At the r²SCAN molecular dynamics level, the recoil ejection of H from the surface of β-Si3N4(0001) slab carrying 6.0 NH2 and 6.0 NH per square nanometer (outermost H atom with 1 H-N bond to the surface, 5.363 eV recoil along the outward surface normal, 1.50 nm² cell, 0 K, single trajectory) shows an E_kin,⊥ of the H atom at 1.82 fs of 3.21 eV, an E_kin,⊥ of the H atom at 4.51 fs of 1.03 eV, an E_kin,⊥ of the H atom at 8.9 fs of 0.42 eV, an E_kin,⊥ of the H atom at 15.69 fs of 0.28 eV and an E_kin,⊥ of the H atom at 23.26 fs of 0.24 eV.